{"formula": "Pd₇Te", "sg": "Fm-3m", "xc": "r²SCAN", "states at the Fermi level per eV per atom of its element (Pd 4d)": 1.34, "states at the Fermi level per eV per atom of its element (Te 5s)": 0.041, "states at the Fermi level per eV per atom of its element (Te 5p)": 0.63}
{"formula": "Ti₄NiRu", "sg": "P4/mmm", "xc": "r²SCAN", "states at the Fermi level per eV per atom of its element (Ti 3d)": 0.76, "states at the Fermi level per eV per atom of its element (Ni 3d)": 0.43, "states at the Fermi level per eV per atom of its element (Ru 4d)": 0.30}
{"formula": "Hf₂Zr₂Ti₃", "sg": "C2/m", "xc": "r²SCAN", "states at the Fermi level per eV per atom of its element (Hf 5d)": 0.84, "states at the Fermi level per eV per atom of its element (Zr 4d)": 0.89, "states at the Fermi level per eV per atom of its element (Ti 3d)": 1.10}
{"formula": "Y₂Ru₁₂Si₇", "sg": "P-6", "xc": "r²SCAN", "states at the Fermi level per eV per atom of its element (Y 4d)": 0.47, "states at the Fermi level per eV per atom of its element (Ru 4d)": 1.28, "states at the Fermi level per eV per atom of its element (Si 3p)": 0.19}
{"formula": "Y₃MnCo₈", "sg": "R3m", "xc": "r²SCAN", "states at the Fermi level per eV per atom of its element (Y 4d)": 0.38, "states at the Fermi level per eV per atom of its element (Mn 3d)": 0.20, "states at the Fermi level per eV per atom of its element (Co 3d)": 0.92}
{"formula": "MnNi₆Zn₂", "sg": "Fmmm", "xc": "r²SCAN", "states at the Fermi level per eV per atom of its element (Mn 3d)": 0.20, "states at the Fermi level per eV per atom of its element (Ni 3d)": 0.99, "states at the Fermi level per eV per atom of its element (Zn 3d)": 0.017}
{"formula": "CuIn₃", "sg": "P2₁/m", "xc": "r²SCAN", "states at the Fermi level per eV per atom of its element (Cu 3d)": 0.092, "states at the Fermi level per eV per atom of its element (In 5s)": 0.15, "states at the Fermi level per eV per atom of its element (In 5p)": 0.30}
{"formula": "NbPd2Ge3", "sg": "Pmc21", "xc": "r²SCAN", "states at the Fermi level per eV per atom of its element (Nb 4d)": 0.86, "states at the Fermi level per eV per atom of its element (Pd 4d)": 0.17, "states at the Fermi level per eV per atom of its element (Ge 4s)": 0.028, "states at the Fermi level per eV per atom of its element (Ge 4p)": 0.25}
{"formula": "PdGa₅", "sg": "P2₁/m", "xc": "r²SCAN", "states at the Fermi level per eV per atom of its element (Pd 4d)": 0.12, "states at the Fermi level per eV per atom of its element (Ga 4s)": 0.053, "states at the Fermi level per eV per atom of its element (Ga 4p)": 0.17}
{"formula": "Y₆InSe₅", "sg": "C2/m", "xc": "r2SCAN+rVV10", "states at the Fermi level per eV per atom of its element (Y 4d)": 0.59, "states at the Fermi level per eV per atom of its element (In 5s)": 0.004, "states at the Fermi level per eV per atom of its element (In 5p)": 0.31, "states at the Fermi level per eV per atom of its element (Se 4p)": 0.070}
{"formula": "YNi₄P₂", "sg": "P4₂/mnm", "xc": "r²SCAN", "states at the Fermi level per eV per atom of its element (Y 4d)": 0.52, "states at the Fermi level per eV per atom of its element (Ni 3d)": 0.87, "states at the Fermi level per eV per atom of its element (P 3p)": 0.39}
{"formula": "Y₃RhIr₂Ga₂Sn", "sg": "Amm2", "xc": "r²SCAN", "states at the Fermi level per eV per atom of its element (Sn 5p)": 0.55}